{"formula": "GeNi5Si", "sg": "P4/mmm", "xc": "PBEsol", "mean density of states in a window of roughly ±0.2 eV centred on E_F [states/eV per atom]": 0.251}
{"formula": "Cu5Ir", "sg": "R32", "case": "-0.75% isotropic strain within the (10-10) plane", "xc": "HSE06", "mean density of states in a window of roughly ±0.2 eV centred on E_F [states/eV per atom]": 0.295, "E(ε) − E(0) [meV per atom]": 1.008, "mean in-plane stress σ_∥ (positive = tensile) [GPa]": -1.769}
{"formula": "Al2Cu2Rh", "sg": "P4/m", "case": "(001)-plane biaxial strain: -1.5%, cell clamped out of plane", "xc": "mBEEF", "remark": "doubtful: it relaxed to a cell whose proportions differ from the given one's by over 8%", "mean density of states in a window of roughly ±0.2 eV centred on E_F [states/eV per atom]": 0.326, "E(ε) − E(0) [meV per atom]": 11.24, "mean in-plane stress σ_∥ (positive = tensile) [GPa]": -6.353}
{"formula": "Nb2VW", "sg": "P4/mmm", "xc": "PBEsol", "mean density of states in a window of roughly ±0.2 eV centred on E_F [states/eV per atom]": 1.202, "Fermi velocity averaged over the Fermi surface [10⁵ m/s]": 4.783, "Hill-averaged shear modulus G_H [GPa]": 38.69, "E_Hill [GPa]": 109.5, "C11 [GPa]": 313.5, "C12 [GPa]": 158.7}
{"formula": "Hf2S", "sg": "P63/mmc", "case": "+0.75% shear strain between [0001] and [11-20]", "xc": "PBEsol", "mean density of states in a window of roughly ±0.2 eV centred on E_F [states/eV per atom]": 0.456, "E(ε) − E(0) [meV per atom]": 0.351, "shear stress [GPa]": 0.791}
{"formula": "Ru2B3", "sg": "P63/mmc", "xc": "r2SCAN", "mean density of states in a window of roughly ±0.2 eV centred on E_F [states/eV per atom]": 0.177}
{"formula": "MnPd4Ti3", "sg": "P4/mmm", "case": "-2.4% isotropic strain within the (001) plane", "xc": "PBEsol", "mean density of states in a window of roughly ±0.2 eV centred on E_F [states/eV per atom]": 0.647, "E(ε) − E(0) [meV per atom]": 7.553, "mean in-plane stress σ_∥ (positive = tensile) [GPa]": -2.997}
{"formula": "Sc4AlInSi4", "sg": "P4/m", "case": "+2.25% shear strain between [110] and [001]", "xc": "r2SCAN", "mean density of states in a window of roughly ±0.2 eV centred on E_F [states/eV per atom]": 0.334, "E(ε) − E(0) [meV per atom]": 2.562, "shear stress [GPa]": 2.030}
{"formula": "GeTi3", "sg": "Pm-3n", "xc": "r2SCAN+SOC", "mean density of states in a window of roughly ±0.2 eV centred on E_F [states/eV per atom]": 1.433}
{"formula": "Al4GaN4As", "sg": "I-4m2", "case": "+3% uniaxial strain along [001]", "xc": "WC", "mean density of states in a window of roughly ±0.2 eV centred on E_F [states/eV per atom]": 0.121}
{"formula": "Ru4Ni5", "sg": "I4/mmm", "case": "on the lattice of Ru4Ir5", "xc": "HSE06", "mean density of states in a window of roughly ±0.2 eV centred on E_F [states/eV per atom]": 0.453, "DOS spin polarization near E_F [%]": -49.93, "largest single-site spin moment (m_max) [μB]": 2.127}
{"formula": "MgInSnAs", "sg": "P4mm", "xc": "HSE06", "mean density of states in a window of roughly ±0.2 eV centred on E_F [states/eV per atom]": 0.398}